Simulation summary

* NaCdSb in No. 62, (010) facet, 11.8 Å thick film: DFT (PBEsol) E_vac − E_CBM 3.7 eV